Calculated properties

Within MACE-MPA-0 (machine-learned potential), CuMg₅O₆ in C2/m is found to have a lowest optical phonon frequency at Γ (imaginary shown as negative) of 126.2 1/cm.